Within GGA-PBEsol, C16 Al2Cu (at 3 GPa) is found to have a ρλ along the c-axis of 6.729 10⁻¹⁶ Ω m². Within GGA-PBEsol, Rh2 Si2 Y1 (I4/mmm, tetragonal) is found to have a ρλ along the c-axis of 10.96 10⁻¹⁶ Ω m². rutile IrO2 was studied in GGA-PBE, where its ρλ along the c-axis equals 16.13 10⁻¹⁶ Ω m². Within GGA-PBEsol, YNi2Si2 (I4/mmm) is found to have a ρλ along the c-axis of 7.552 10⁻¹⁶ Ω m². Within GGA-PBEsol, Au2 In1 Pd1 (P3m1, trigonal) is found to have a ρλ along the c-axis of 12.90 10⁻¹⁶ Ω m². Within AM05, AlB2-type HfB2 (at 16 GPa) is found to have a ρλ along the c-axis of 22.75 10⁻¹⁶ Ω m². P2 Zr1 (P6/mmm, hexagonal) was studied in GGA-PBE, where its ρλ along the c-axis equals 9.720 10⁻¹⁶ Ω m². Within PBE+D3(BJ), TaWS2Se2 (P-6m2) is found to have a ρλ along the c-axis of 349.7 10⁻¹⁶ Ω m². Within GGA-PBEsol, Ag1 Au2 Sn1 (P-6m2, hexagonal) is found to have a ρλ along the c-axis of 9.677 10⁻¹⁶ Ω m². Within GGA-PBEsol, C3 Ta2 Zr1 (I4/mmm, tetragonal) is found to have a ρλ along the c-axis of 8.832 10⁻¹⁶ Ω m². Within GGA-PBE, ZrTi2N3 (P-3m1) is found to have a ρλ along the c-axis of 7.263 10⁻¹⁶ Ω m². Li2Ga (P63/mmc) was studied in GGA-PBE, where its ρλ along the c-axis equals 9.264 10⁻¹⁶ Ω m². Within GGA-PBE, As2 La1 Ru2 (I4/mmm, tetragonal) is found to have a ρλ along the c-axis of 8.731 10⁻¹⁶ Ω m². Within GGA-PBEsol, Co2 Si2 Zr1 (I4/mmm, tetragonal) is found to have a ρλ along the c-axis of 8.276 10⁻¹⁶ Ω m². Within GGA-PBE, Ag1 Al3 Cu1 (R3m, rhombohedral) is found to have a ρλ along the c-axis of 10.01 10⁻¹⁶ Ω m². D022 NbPd3 (I4/mmm, tetragonal) (on the lattice of NbAl3) was studied in GGA-PBE (remark: doubtful), where its ρλ along the c-axis equals 29.50 10⁻¹⁶ Ω m². C1 N2 Nb2 V1 (P3m1, trigonal) was studied in GGA-PBEsol, where its ρλ along the c-axis equals 31.23 10⁻¹⁶ Ω m². Al3 Os2 (I4/mmm, tetragonal) was studied in GGA-PBE, where its ρλ along the c-axis equals 40.17 10⁻¹⁶ Ω m². C3 Hf1 Ta1 V1 (P3m1, trigonal) was studied in GGA-PBEsol, where its ρλ along the c-axis equals 19.77 10⁻¹⁶ Ω m². Al3 Ni1 (R-3m, rhombohedral) was studied in GGA-PBE, where its ρλ along the c-axis equals 13.83 10⁻¹⁶ Ω m². Cd1 Tl1 (P4/mmm, tetragonal) was studied in LDA, where its ρλ along the c-axis equals 7.502 10⁻¹⁶ Ω m². Ni1 Ru2 (P-62m, hexagonal) was studied in GGA-PBEsol, where its ρλ along the c-axis equals 5.457 10⁻¹⁶ Ω m². CaAl2Ge2 (P-3m1) was studied in GGA-PBEsol, where its ρλ along the c-axis equals 93.73 10⁻¹⁶ Ω m². Within GGA-PBEsol, Ge2 La1 Mg2 (P-3m1, trigonal) is found to have a ρλ along the c-axis of 15.87 10⁻¹⁶ Ω m². Within GGA-PBE, La1 Ni2 P2 (I4/mmm, tetragonal) is found to have a ρλ along the c-axis of 12.91 10⁻¹⁶ Ω m². Within GGA-PBE, Ge3 Ir1 La1 (I4mm, tetragonal) (on the lattice of LaIrSi3) is found to have a ρλ along the c-axis of 16.33 10⁻¹⁶ Ω m². Se4 Sn1 Ta1 (P-6m2, hexagonal) was studied in PBE+D3(BJ), where its ρλ along the c-axis equals 46.45 10⁻¹⁶ Ω m². Co2 Hf1 Si2 (I4/mmm, tetragonal) was studied in GGA-PBE, where its ρλ along the c-axis equals 8.276 10⁻¹⁶ Ω m². C2 Hf2 N1 Zr1 (P3m1, trigonal) was studied in GGA-PBE, where its ρλ along the c-axis equals 23.45 10⁻¹⁶ Ω m². B2 C1 La1 Pt2 (I4/mmm, tetragonal) was studied in GGA-PBE, where its ρλ along the c-axis equals 10.88 10⁻¹⁶ Ω m². Within LAK, LiAs (P4/mmm) is found to have a ρλ along the c-axis of 30.19 10⁻¹⁶ Ω m². AlB2 (P6/mmm) was studied in GGA-PBE, where its ρλ along the c-axis equals 6.748 10⁻¹⁶ Ω m².